[hybrid DFT (HSE06)] MgRh3B (magnesium rhodium boride) [Amm2]: lowest optical-branch frequency at the BZ center (negative for an imaginary mode) = 114.9 cm⁻¹
[DFT (PBEsol)] Ga3P2As [I-4m2], -1% isotropic strain within the (001) plane: lowest optical-branch frequency at the BZ center (negative for an imaginary mode) = 78.17 cm⁻¹
[DFT (r2SCAN)] AuFeI4 (gold iron iodide) [I-4] (remark: not the ground state): lowest optical-branch frequency at the BZ center (negative for an imaginary mode) = 22.67 cm⁻¹
[rVV10] rhombohedral ZnIn2S4, +1% isotropic strain within the (0001) plane: lowest optical-branch frequency at the BZ center (negative for an imaginary mode) = 31.41 cm⁻¹
[PET-OMat-S (machine-learned potential)] ZnNiP (zinc nickel phosphide) [I4/mmm]: lowest optical-branch frequency at the BZ center (negative for an imaginary mode) = 110.3 cm⁻¹
[hybrid DFT (HSE06)] Al2InP3 (aluminum indium phosphide) [P6_322], -1.2% isotropic strain within the (10-10) plane: lowest optical-branch frequency at the BZ center (negative for an imaginary mode) = -56.34 cm⁻¹
[DFT (PBEsol)] InGaPAs [Pmm2]: lowest optical-branch frequency at the BZ center (negative for an imaginary mode) = 43.79 cm⁻¹
[rVV10] hexagonal Sb2Te, under biaxial strain of +1.5% in the (10-10) plane, other dimensions fixed: lowest optical-branch frequency at the BZ center (negative for an imaginary mode) = 21.25 cm⁻¹